DFT results

NaAuThSe3 (Cmcm) was studied in r²SCAN+rVV10, where its electric field gradient Vzz at Na equals -0.24 ×10²¹ V/m², its Na quadrupolar asymmetry parameter ηQ equals 0.42, its magnitude of CQ(Na) equals 0.610 MHz, its highest ν_NQR(Na) equals 0.314 MHz, its electric field gradient Vzz at Th equals 11.3 ×10²¹ V/m² and its Th quadrupolar asymmetry parameter ηQ equals 0.64.

CsMgTiBr6 (C2) was studied in HSE06, where its calculated Eg^dir equals 2.66 eV.

Within r²SCAN+rVV10, CuAsSe2 (Cm) is found to have a mean Cu Bader volume of 16.4 Å3, a mean As Bader volume of 21.4 Å3 and a mean Se Bader volume of 29.1 Å3.

CaSn (Cmcm) was studied in r²SCAN, where its ε″ (interband, 0.5 eV) equals 7.2, its ε″ (interband, 0.75 eV) equals 10, its ε″ (interband, 1 eV) equals 6.6, its ε″ (interband, 1.25 eV) equals 4.6, its ε″ (interband, 1.5 eV) equals 12 and its ε″ (interband, 2 eV) equals 21.